Simulation summary

With a learned potential, on a structure that the potential relaxed and DFT didn't, we obtain for Ti<sub>5</sub>Ru<sub>6</sub>Sb<sub>2</sub> (#139) a V<sub>MLIP</sub> (MLIP-relaxed geometry, not DFT-relaxed) of 15.85 Å^3/atom, a MLIP formation energy (MLIP-relaxed structure, no DFT relaxation) of -0.624 eV/atom and an energy relative to competing phases from a machine-learning potential, on a geometry optimized with the potential but not with DFT of 69 meV per atom.

Calculations on TiCoB<sub>3</sub> (#63) with a learned potential, on a structure that the potential relaxed and DFT didn't yield a V<sub>MLIP</sub> (MLIP-relaxed geometry, not DFT-relaxed) of 8.17 Å^3/atom, a MLIP formation energy (MLIP-relaxed structure, no DFT relaxation) of -0.734 eV/atom and an energy relative to competing phases from a machine-learning potential, on a geometry optimized with the potential but not with DFT of 40 meV per atom.

With a learned potential, on a structure that the potential relaxed and DFT didn't, we obtain for Re<sub>6</sub>ZnAl<sub>2</sub> (#139) a V<sub>MLIP</sub> (MLIP-relaxed geometry, not DFT-relaxed) of 14.18 Å^3/atom, a MLIP formation energy (MLIP-relaxed structure, no DFT relaxation) of -0.131 eV/atom and an energy relative to competing phases from a machine-learning potential, on a geometry optimized with the potential but not with DFT of 46 meV per atom.